AuGaSSe, freestanding sheet, in the InGaSSe lattice; GGA-PBEsol (remark: doubtful); work function Φ 5.12 eV